Computed values

r2SCAN meta-GGA run on CrAlPr2O6 [R-3, #148] (remark: 4f levels left out) finished: calculated lowest direct bandgap = 3.12 eV